DFT results

CaNb2O6 (calcium metaniobate) [Pbcn] by hybrid DFT (HSE06) → highest principal lattice thermal conductivity at 600 K from the Peierls–Boltzmann equation with the HSE06 hybrid functional 3.22 W/mK
ZrSr6O8 [Fm-3m] by hybrid DFT (HSE06) → highest principal lattice thermal conductivity at 600 K from the Peierls–Boltzmann equation with the HSE06 hybrid functional 2.34 W/mK
Y2CaO4 [Fd-3m], temperature: 600 by hybrid DFT (HSE06) → highest principal lattice thermal conductivity at 600 K from the Peierls–Boltzmann equation with the HSE06 hybrid functional 7.49 W/mK, Tr(κ_L)/3 of the isotope-pure crystal at 600 K from the phonon Boltzmann equation with HSE06 7.50 W/mK, relative weight of the four-phonon channel in the scattering of phonons that carry heat, from HSE06-based Boltzmann transport at 600 K 7.1 %, mean free path above which phonons carry half of the heat at 600 K (Boltzmann transport, HSE06) 56.5 nm, a-axis lattice thermal conductivity at 600 K (BTE, HSE06) 7.49 W/mK, lattice contribution to the thermal conductivity along b at 600 K (Boltzmann transport, HSE06 hybrid functional) 7.49 W/mK
Zr2MgO5 [Cmcm], temperature: 600 by hybrid DFT (HSE06) → highest principal lattice thermal conductivity at 600 K from the Peierls–Boltzmann equation with the HSE06 hybrid functional 5.05 W/mK, Tr(κ_L)/3 of the isotope-pure crystal at 600 K from the phonon Boltzmann equation with HSE06 4.66 W/mK, relative weight of the four-phonon channel in the scattering of phonons that carry heat, from HSE06-based Boltzmann transport at 600 K 13.6 %, mean free path above which phonons carry half of the heat at 600 K (Boltzmann transport, HSE06) 29.4 nm, a-axis lattice thermal conductivity at 600 K (BTE, HSE06) 5.05 W/mK, lattice contribution to the thermal conductivity along b at 600 K (Boltzmann transport, HSE06 hybrid functional) 4.04 W/mK